First-principles data

Compound  Space group  System  Method  Remark  Electron effective mass m* [m_e]
As3Se2SCl3  R3, #146  -  rVV10  -  0.36
WMo3Se4Te4  Cm  sheet, 1 layer  r²SCAN+D3(BJ)  -  0.54
HgAlBSnO6  R3  -  DFT-HSE06  -  0.35
Y2VAsO8  I-4m2  -  MS2  -  2.28
Ba2Sr2SnS5  Cm  -  DFT-r2SCAN  doubtful  0.29
Fr3Cu2AgSb2  C2/m  -  N12  doubtful  0.20
GaSiO3  P-31m, #162  -  mBJ  -  0.45
W3MoS8  Pm, #6  -  r²SCAN+D3(BJ)  doubtful  0.62
PbO  P63mc, #186  2D sheet, 2-layer stack  DFT-r2SCAN  -  0.59
Sb6Se4S2Te3  P-1, #2  -  r²SCAN+D3(BJ)  -  0.13
Ba3Pb5O8  I4mm, #107  -  r²SCAN+D3(BJ)  -  0.92
Bi3PS3  P21/m, #11  -  DFT-r2SCAN  -  0.11
In2AlGaO6  Cm  -  r²SCAN+D3(BJ)  -  0.28
In3AsSSe2  Pmn21, #31  -  r²SCAN+D3(BJ)-ATM  -  0.13
TlIn2N3O6  C2  -  DFT-PBEsol  -  0.77
Cs2K2Na4TeSe3  Pm, #6  -  DFT-PBEsol  -  0.24